{"compound": "WNbRu4Co2", "space_group": "Pmm2", "method": "SevenNet-0 (machine-learned potential)", "lowest Γ-point phonon frequency excluding acoustic modes (imaginary reported as negative) [1/cm]": 70.80}
{"compound": "CaNiO", "space_group": "P42/mmc", "method": "GGA-PBEsol", "lowest Γ-point phonon frequency excluding acoustic modes (imaginary reported as negative) [1/cm]": -107.9}
{"compound": "FeCoGa", "space_group": "P3m1", "method": "PET-OMat-S (machine-learned potential)", "lowest Γ-point phonon frequency excluding acoustic modes (imaginary reported as negative) [1/cm]": 154.0}
{"compound": "Sc4PtAg3", "space_group": "P4/mmm", "method": "PET-OMAD-S (machine-learned potential)", "lowest Γ-point phonon frequency excluding acoustic modes (imaginary reported as negative) [1/cm]": 57.72}
{"compound": "Cs2CaCd2Te4", "space_group": "C2/m", "method": "PET-OMat-S (machine-learned potential)", "lowest Γ-point phonon frequency excluding acoustic modes (imaginary reported as negative) [1/cm]": 36.06}
{"compound": "Zr2Pd2InAs", "space_group": "I-42d", "method": "GGA-PBEsol", "lowest Γ-point phonon frequency excluding acoustic modes (imaginary reported as negative) [1/cm]": 101.8}
{"compound": "Mg3Cu4Sn", "space_group": "I4/mmm", "method": "SOGGA", "lowest Γ-point phonon frequency excluding acoustic modes (imaginary reported as negative) [1/cm]": 69.98}
{"compound": "Ba4CuAuSi6", "space_group": "Fmm2", "method": "r²SCAN", "lowest Γ-point phonon frequency excluding acoustic modes (imaginary reported as negative) [1/cm]": 69.19}